Calculated properties

| formula | space group | case | measured | method | formation enthalpy [eV per atom] |
|---|---|---|---|---|---|
| MgCu2Ag | Fm-3m, #225 | - | - | r2SCAN | 0.0 |
| La2TbTiO6 | P21/c, #14 | - | - | r2SCAN+U | -3.7 |
| Sc2GeSb2S8 | C2/m, #12 | - | - | HSE06+D3 | -1.0 |
| NiMnO3 | C2/m | - | - | r2SCAN | -1.6 |
| In2VTe4 | P-3m1, #164 | - | - | r2SCAN+rVV10 | -0.5 |
| BaCrHfO6 | P-1 | - | - | r2SCAN | -2.9 |
| Hf3Ni2Si3 | Cmcm, #63 | - | - | r2SCAN | -0.9 |
| Ba8Se5S2 | I4/mmm, #139 | - | - | SCAN | -2.2 |
| Ba2AgScO4 | P4/mmm, #123 | - | - | r2SCAN | -2.7 |
| AgSn2Bi3 | P21/m | - | - | r2SCAN+rVV10 | 0.1 |
| TiMnSi4 | F222 | - | - | r2SCAN | -0.3 |
| LiAl(SO3)2·10H2O | P1, #1 | - | - | r2SCAN+rVV10 | -1.3 |
| Fe2Ni2Ir | P42/mnm, #136 | - | - | r2SCAN | -0.1 |
| Sc3Nb2Ge3 | P63/mcm, #193 | - | - | r2SCAN | -0.8 |
| Ca2La6YNi3N9 | C2/m, #12 | - | - | r2SCAN | -1.3 |
| Hg2W9O27 | Cm, #8 | - | - | HSE06 | -2.0 |
| β-FeMoO4 | C2/m | - | formation enthalpy -1060.2 kJ/mol (monoclinic, 298 K) | r2SCAN+U | -1.8 |
| Ti6W7S26 | Cm, #8 | spin-unpolarized | - | r2SCAN+rVV10 | -1.2 |
| CO2 | R-3m, #166 | - | - | r2SCAN+rVV10 | -1.4 |
| Fe3Ni3C | Pbcm, #57 | - | - | PBEsol | 0.1 |
| Nb2V10Au3Hg | Pmmm, #47 | - | - | r2SCAN | 0.0 |
| DyNiGe3 | Cmmm, #65 | - | - | r2SCAN | -0.6 |
| NiGe(BO3)2 | R-3, #148 | - | - | r2SCAN+U | -2.2 |
| CuIn3Si2 | P1 | - | - | r2SCAN | 0.0 |
| La2ZnZrO6 | P21/c, #14 | - | - | r2SCAN+rVV10 | -3.4 |
| CoIn2Te4 | P3m1 | - | - | r2SCAN+rVV10 | -0.2 |
| MgSO3·5H2O | P-1, #2 | - | - | r2SCAN+rVV10 | -1.3 |
| Fe4Al5 | I4/mmm, #139 | - | - | r2SCAN | -0.2 |
| Ag2RhF6 | P42/mnm, #136 | - | - | r2SCAN | -1.5 |
| Cu4MgO3 | Ima2 | - | - | r2SCAN | -1.0 |
| Ba4CoFeN4 | P21/m, #11 | - | - | r2SCAN | -0.7 |
| Zr2Ge | P6222, #180 | - | - | r2SCAN | -0.8 |